Task: estimate the r²SCAN result for an O atom (bonded to 1 In and 2 Ga; 3.50 Å from the defect) at an O vacancy holding two H (charge 0; as two H on metals; the missing O was bonded to 1 In, 1 Ga and 2 Zn; nearest metals Ga at 1.9 Å, Zn at 2.2 Å, In at 2.4 Å, Zn at 2.5 Å and Ga at 3.5 Å) in amorphous InGaZnO4 (cooled at 3 K/ps) (remark: such values missed their lab check; a learned potential made the glass).
Answer: nuclear quadrupole coupling constant C_Q of ¹⁷O 4.36 MHz and η (EFG) 0.21